First-principles data

α-cristobalite SiO2(101) with 4.9 single silanols per nm², surface O atom (bonded to H and Si, and to Zr of the adsorbate; donating an H bond to O; level with the adsorbate-free surface's top heavy atom) beside the adsorbed product of the step O-SiMe3* + ZrCl4 → O-ZrCl3* + SiMe3Cl (earlier: SiMe3(NMe2) binds at O-H and loses NMe2 as HNMe2), coverage 0.61 per nm² by r²SCAN ΔSCF on r²SCAN+rVV10 geometries (remark: its lab check passed, but had no case like this; the product may have lower forms) -> BE(O 1s) relative to E$_{vac}$ of the surface prior to adsorption (single-line experimental calibration) 539.27 eV, ΔBE(O 1s) vs. the substrate peak 1.29 eV, O 1s initial-state shift vs. the substrate line 1.18 eV, final-state component of the O 1s CLS (referenced to the substrate line) 0.11 eV
HfO$_{2}$($\bar{1}$11) (monoclinic, hydroxylated, 2.3 terminal OH nm⁻² + 2.3 bridging OH nm⁻²), surface O atom (bonded to 2 H and Hf; donating an H bond to F; 0.2 Å above the adsorbate-free surface's top heavy atom) beside intact adsorbed hexafluorobutadiene, surface coverage 0.76 nm⁻² by PBEsol ΔSCF on r²SCAN+rVV10 geometries (remark: its lab check passed, but had no case like this; a bond of the surface opens) -> BE(O 1s) relative to E$_{vac}$ of the surface prior to adsorption (single-line experimental calibration) 538.94 eV, ΔBE(O 1s) vs. the substrate peak 3.59 eV
bare α-Al$_{2}$O$_{3}$ (0001) substrate, surface O atom (bonded to 3 Al, and to Mo of the adsorbate; 0.1 Å below the adsorbate-free surface's top heavy atom; one of 2 alike) beside the adsorbed product of the step MoCl5 → MoCl4* + Cl*, surface coverage 0.73 nm⁻² by HSE06 ΔSCF on r²SCAN+rVV10 geometries (remark: its lab check passed, but had no case like this; the product may have lower forms) -> BE(O 1s) relative to E$_{vac}$ of the surface prior to adsorption (single-line experimental calibration) 536.00 eV, ΔBE(O 1s) vs. the substrate peak 0.76 eV